{"compound": "NaSrBiF6", "space_group": "P-3", "method": "r²SCAN", "net magnetic moment [μB per atom]": 0.0}
{"compound": "ScGaC", "space_group": "Cmcm", "method": "r²SCAN", "density [g/cm³]": 5.07, "energy above competing phases [meV/atom]": 8, "cohesive energy [eV/atom]": 5.35, "states at Fermi level [per eV per atom]": 0.08}
{"compound": "NaReO₄", "space_group": "I4₁/amd", "method": "r²SCAN", "net magnetic moment [μB per atom]": 0.0}
{"compound": "Ti₄B₄CN", "space_group": "R3̄m", "method": "r²SCAN", "net magnetic moment [μB per atom]": 0.0}
{"compound": "TiO(SO₄)", "space_group": "Cmc2₁", "method": "r2SCAN+D4", "computed least direct gap [eV]": 3.12}
{"compound": "TaFeP", "space_group": "Pnma", "method": "r²SCAN", "formation energy [eV per atom]": -0.7}
{"compound": "TiFe₃", "space_group": "Pm3̄m", "method": "r²SCAN", "largest atomic moment [μB]": 2.49, "magnetisation [T]": 1.35, "size of the spin polarisation at Fermi level [%]": 93}
{"compound": "NaPaKr₂Cl₆", "space_group": "Fm3̄m", "method": "r²SCAN", "volume [Å³ per atom]": 32}
{"compound": "InTa₂Se₄", "space_group": "Imm2", "method": "r2SCAN+rVV10", "net magnetic moment [μB per atom]": 0.0}
{"compound": "Ba₂PbO₃", "space_group": "Cm", "method": "r²SCAN", "volume [Å³ per atom]": 21}
{"compound": "NbH", "space_group": "Fm3̄m", "method": "GGA-PBE", "density [g/cm³]": 7.73, "energy above competing phases [meV/atom]": 83, "cohesive energy [eV/atom]": 4.75, "states at Fermi level [per eV per atom]": 0.71, "lab value": "NbH (phase not stated): density = 7.6 g/cm³"}
{"compound": "Rb₂Sn₂O₃", "space_group": "R3̄m", "method": "r²SCAN", "hole mass in the heaviest direction [mₑ]": 0.37, "holes' distance to the next band at their edge [eV]": 2.28, "electrons' least distance to the next band, among the states near their edge [eV]": 0.00, "holes' least distance to the next band, among the states near their edge [eV]": 2.18, "mean mass of the heavier carrier [mₑ]": 0.47}